{"compound": "rhombohedral NaScZrTe4", "space_group": "R3m", "method": "r2SCAN+rVV10", "isolated-layer ionization energy IE (work function if metallic) [eV]": 5.44, "work function difference ΔΦ between the two faces of a free-standing layer [eV]": 1.37, "computed Eg(monolayer) − Eg(bulk) [eV]": 0.00, "net magnetic moment per unit area of a freestanding monolayer [μB per nm²]": 0}